Simulation summary

Mo3 Se7 Ta1 Te1 [P3m1, trigonal], neutral Te antisite on the Mo site (site 2 of 3), relative to the pure elements, supercell of 36 atoms by HSE06 (remark: doubtful: it includes the strain energy of another functional's geometry) -> defect formation energy 5.11 eV